Simulation summary

With DFT-r2SCAN, we obtain for rhombohedral Cs₂Cd(SeO₃)₂ in R3̄m an elastic tensor component C11 of 96.3 GPa, an elastic tensor component C12 of 43.5 GPa, an elastic tensor component C13 of 22.9 GPa, an elastic tensor component C33 of 49.4 GPa, an elastic tensor component C44 of 14.6 GPa and an elastic tensor component C14 of -5.1 GPa.

With r2SCAN+rVV10, we obtain for orthorhombic Rb₄P₂₁I in Cmcm an elastic tensor component C11 of 87.8 GPa, an elastic tensor component C12 of 11.1 GPa, an elastic tensor component C13 of 8.4 GPa, an elastic tensor component C22 of 20.2 GPa, an elastic tensor component C23 of 3.9 GPa and an elastic tensor component C33 of 62.2 GPa.